First-principles data

| Compound | Symmetry | System | Theory | Result |
|---|---|---|---|---|
| GaIn₃As₃P | R3m | - | PBEsol | lowest optical phonon at the zone centre (negative if imaginary) 35.90 cm⁻¹; mean lattice thermal conductivity at 300 K 12.62 W/(m K); lattice thermal conductivity across the c axis at 300 K 13.36 W/(m K); mean lattice thermal conductivity at 300 K with a single isotope of each element 12.66 W/(m K) |
| PdNbTa | P4/nmm | - | PET-MAD-S 1.6 (machine-learned potential) | lowest optical phonon at the zone centre (negative if imaginary) 73.73 cm⁻¹ |
| CdBiSbF8 | Cm | on the lattice of MgBiSbF8 | r2SCAN+D3(BJ) | lowest optical phonon at the zone centre (negative if imaginary) 39.76 cm⁻¹ |
| Ba₂SeH₂ | P-3m1 | external pressure of 8 GPa | PBEsol | lowest optical phonon at the zone centre (negative if imaginary) 83.84 cm⁻¹; mean electronic relative permittivity 5.340; long-wavelength refractive index (mean over directions) 2.311; birefringence (extraordinary less ordinary index) -0.013 |
| AlFe₆Ge | P4/mmm | - | PBEsol | lowest optical phonon at the zone centre (negative if imaginary) 157.0 cm⁻¹ |
| Ni₂W | Immm | - | PET-OMat-S (machine-learned potential) | lowest optical phonon at the zone centre (negative if imaginary) 144.6 cm⁻¹ |
| AgTiMg₄ | P4/mmm | - | PBEsol | lowest optical phonon at the zone centre (negative if imaginary) 84.04 cm⁻¹ |
| InScPbCa | F-43m | - | LDA | lowest optical phonon at the zone centre (negative if imaginary) 101.8 cm⁻¹ |
| CdRb₂F₂Br₂ | I4/mmm | keeping the Rb₂CdF₂Cl₂ lattice | r²SCAN | lowest optical phonon at the zone centre (negative if imaginary) 49.89 cm⁻¹; mean electronic relative permittivity 2.842; long-wavelength refractive index (mean over directions) 1.686; birefringence (extraordinary less ordinary index) 0.088 |
| CuPt₂Rh | Pmmm | keeping the CoPt₂Cu lattice | HSE06 | lowest optical phonon at the zone centre (negative if imaginary) 104.3 cm⁻¹ |
| Sn₂GePb₂ | R-3m | - | PET-MAD-S 1.6 (machine-learned potential) | lowest optical phonon at the zone centre (negative if imaginary) 18.87 cm⁻¹ |
| WPd3Cu2 | P4/mmm | - | PBEsol | lowest optical phonon at the zone centre (negative if imaginary) 82.62 cm⁻¹; resistivity from phonons at 300 K (in the basal plane) 13.05 μΩ cm; resistivity from phonons at 300 K (along c) 13.72 μΩ cm; electron-phonon coupling constant λ 0.328; electrons' mean free path at 300 K 8.979 nm |
| InBiCl6 | P312 | - | SevenNet-0+D3(BJ) (machine-learned potential) | lowest optical phonon at the zone centre (negative if imaginary) 23.69 cm⁻¹ |
| AlScPAs | R3m | under biaxial strain of +1% in the (11-20) plane | r²SCAN | lowest optical phonon at the zone centre (negative if imaginary) 35.96 cm⁻¹; mean electronic relative permittivity 8.136; long-wavelength refractive index (mean over directions) 2.852 |
| trirutile Ta₂MgO₆ | - | - | r²SCAN | lowest optical phonon at the zone centre (negative if imaginary) 25.30 cm⁻¹ |
| AgWHf₂ | P4/mmm | - | PET-MAD-S 1.6 (machine-learned potential) | lowest optical phonon at the zone centre (negative if imaginary) 91.49 cm⁻¹ |
| TlHCl₂ | R-3m | - | LDA | lowest optical phonon at the zone centre (negative if imaginary) 60.15 cm⁻¹; mean electronic relative permittivity 3.080; long-wavelength refractive index (mean over directions) 1.755; birefringence (extraordinary less ordinary index) 0.090 |
| InCd₃ | Pm-3m | - | LDA | lowest optical phonon at the zone centre (negative if imaginary) 60.24 cm⁻¹ |
| La6Al2O | Fm-3m | - | r²SCAN | lowest optical phonon at the zone centre (negative if imaginary) 17.48 cm⁻¹ |
| PbInTe | R-3m | - | LDA | lowest optical phonon at the zone centre (negative if imaginary) 22.54 cm⁻¹ |
| AuCa₂B | R3m | - | SevenNet-l3i5 (machine-learned potential) | lowest optical phonon at the zone centre (negative if imaginary) 132.7 cm⁻¹ |
| ZrLaSbO₆ | P312 | - | r²SCAN | lowest optical phonon at the zone centre (negative if imaginary) 95.82 cm⁻¹; mean electronic relative permittivity 3.887; long-wavelength refractive index (mean over directions) 1.972; birefringence (extraordinary less ordinary index) -0.137 |
| Sr₂OI₂ | Ibam | under biaxial strain of +1% in the (100) plane | PBEsol | lowest optical phonon at the zone centre (negative if imaginary) 48.31 cm⁻¹; mean electronic relative permittivity 4.112; long-wavelength refractive index (mean over directions) 2.028 |
| Au₂RbCsTe₂Se₄ | C2 | ε_[100] = +1%, uniaxial | PBEsol | lowest optical phonon at the zone centre (negative if imaginary) 20.53 cm⁻¹ |